1. V_O in amorphous In-Zn-O (In:Zn = 1:5 at. ratio), number of atoms: 150, sample index: 6: DFT-r2SCAN (remark: a learned potential made the glass; not checked against measurements; the RPA puts such levels lower in energy; corrected for the glass's own relaxation) thermodynamic (+2/0) level measured downwards from the conduction band minimum, with the site optimized separately for each charge state -0.49 eV
2. V_O in amorphous In-Zn-O (In:Zn = 5:1 at. ratio), number of atoms: 174, sample index: 7: DD-PBE0 (remark: a learned potential made the glass; not checked against measurements; corrected for the glass's own relaxation) thermodynamic (+2/0) level measured downwards from the conduction band minimum, with the site optimized separately for each charge state -0.56 eV